With RPBE//r2SCAN+rVV10, we obtain for the reaction GeH3SiH3(g) → GeH2SiH3* + H* (dissociative adsorption) at two bonded surface atoms (bare Si and bare Si) on otherwise saturated H/Si(110) surface (computational cell spanning 1.25 nm^2) (remark: not checked against measurements) an adsorption energy E_ads of the reactant (negative = exothermic) of 0.12 eV and a reaction energy relative to the separated reactants of -1.70 eV. With RPBE//r2SCAN+rVV10, we obtain for the reaction MeOH → OMe* + H* (dissociative adsorption) on bare α-quartz SiO2(0001), closed by siloxane bridges (1.44 nm² cell) (remark: not checked against measurements) an adsorption energy E_ads of the reactant (negative = exothermic) of 0.07 eV and a reaction energy (from the separated reactants to the product, at the best site found) of 2.62 eV. Calculations on the ligand transfer F* + Ga(NMe2)3 → NMe2* + GaF(NMe2)2, which hands NMe2 to a top Hf atom (originally bonded to 6 F) on (100) facet of HfF4 (in-plane supercell area: 1.52 nm2) with ωB97M-V//r2SCAN+rVV10 (remark: not checked against measurements) yield an E_ads before reaction (negative = bound) of -2.78 eV, a reaction energy at infinite separation of both reactants and products of -0.01 eV, an energy of reaction from the isolated reactants to the adsorbed products, without desorption of -2.22 eV and a desorption energy (E_des) of the gas-phase product of 2.21 eV. With HSE06-D3(BJ)//r2SCAN+rVV10, we obtain for the reaction H(g) + Cl* → HCl(g) (abstraction by a radical) at a surface Ge atom next to Si on Cl-covered Si(001)-2×1 (2.36 nm² cell) (remark: not checked against measurements) an E_ads before reaction (negative = bound) of -0.02 eV, an E_rxn (separated products vs. separated reactants) of -0.83 eV, an energy of reaction from isolated reactants to adsorbed products, before any product desorbs of -0.99 eV and an E_des of the gaseous product of 0.16 eV. Calculations on the reaction CH4(g) → CH3* + H* (dissociative adsorption; CH3 goes to the Ga rest atom and H to the Ga adatom) at an adatom and the nearest rest atom (bare Ga and bare Ga) on clean (2×2)-reconstructed GaN(0001) with gallium adatoms (1.05 nm² simulation cell) with HSE06-D3(BJ)//r2SCAN+rVV10 (remark: not checked against measurements) yield an E_ads before reaction (negative = bound) of -0.25 eV and a reaction energy relative to the separated reactants of -0.97 eV. Calculations on the reaction C2H2(g) → C2H2* (addition to dangling bonds; one C atom bonds to each site) at the two atoms of one dimer (bare Ge and bare Ge) on otherwise H-passivated Ge(001)-2×1 surface (2.56 nm² simulation cell) with HSE06-D3(BJ)//r2SCAN+rVV10 with a ωB97M-V cluster correction (remark: not checked against measurements) yield an E_ads before reaction (negative = bound) of -0.55 eV and a reaction energy relative to the separated reactants of -2.06 eV. Calculations on the reaction H(g) + F* → HF(g) (abstraction by a radical) at a surface Si atom on otherwise H-saturated 4H-SiC(0001) (H on an adjacent Si, 0.98 nm² surface cell) with r2SCAN+rVV10 (remark: not checked against measurements) yield an E_ads before reaction (negative = bound) of -0.06 eV, an E_rxn (separated products vs. separated reactants) of 0.67 eV, an energy of reaction from isolated reactants to adsorbed products, before any product desorbs of 0.55 eV and an E_des of the gaseous product of 0.12 eV. With rev-vdW-DF2//r2SCAN+rVV10, we obtain for the reaction N-HfCl(NH2)2* + NH3 → N-Hf(NH2)3* + HCl (co-reactant's ligand exchange; following N-H* + HfCl4 → N-HfCl3* + HCl and then N-HfCl3* + NH3 → N-HfCl2(NH2)* + HCl and then N-HfCl2(NH2)* + NH3 → N-HfCl(NH2)2* + HCl; the grafted Hf is bonded to one N and three NH2 of the surface) on β-Si3N4(0001) surface with 6.0 NH2/nm² and 6.0 NH/nm² (1.50 nm² simulation cell) (remark: not checked against measurements) an E_ads before reaction (negative = bound) of -0.46 eV, an E_rxn (separated products vs. separated reactants) of 1.52 eV, an energy of reaction from isolated reactants to adsorbed products, before any product desorbs of -0.17 eV and an E_des of the gaseous product of 1.69 eV.